DFT results

Formula  Space group  Case  Theory  Remark  Result  experiment
TiSSe  P63mc  sheet, 3 layers  PBE+D3(BJ)  -  mean distance to the nearest neighbour 2.452 Å; height between the outermost atoms 14.76 Å; mean spacing of the layers 5.880 Å  -
NbReSi  P31m  neutral antisite rhenium on the silicon sublattice (6-fold site), relative to the pure elements, supercell of 27 atoms  optB88-vdW  doubtful: it includes the strain energy of another functional's geometry  formation energy 2.22 eV  -
Al2LaLuO6  R3  -  vdW-DF-C09  -  volume 10.5 Å³/atom  -
ordered Hf0.5Zr0.5Nb2CN2  C2/m  -  MACE-MPA-0 (machine-learned potential)  -  formation energy -1.07 eV/atom  -
Cd2MgSe3(10-10) slab  P63mc  11.3 Å thin film  PBE  -  surface energy 0.29 J/m2  -
ordered Ta0.75Nb0.25C  Pm-3m  neutral carbon vacancy (next to 6 Ta), relative to the pure elements, supercell of 32 atoms  PBE  doubtful  formation energy 0.72 eV  -
2H-CGe(10-10) slab  -  14.0 Å slab, dangling bonds saturated with H  revTPSS  -  ionization potential 4.38 eV  -
Au3Bi(100) slab  Pmmn  11.6 Å thin film  PBE+D4  doubtful: it includes the strain energy of another functional's geometry  surface energy 1.13 J/m2  -
NiAs-type CrTe  P63/mmc  (11-20) surface, 4.1 Å film  PBE  -  magnetic moment 2.00 μB/atom  -
Pt  Fm-3m  -  LDA  doubtful  density of states within about 0.4 eV of the Fermi level 1.455 states/eV per atom  -
ordered ZnS0.5Se0.5  R3m  bismuth on the zinc site (next to 3 S and 1 Se), 1/14 substitution  PBE+D3  -  net spin moment of the cell 1 μB; largest spin moment on one atom 0.234 μB  -
Mn(110) slab  Fm-3m  5.0 Å thin film  PBE  doubtful  work function 4.40 eV  Mn (bcc): work function 4.1 eV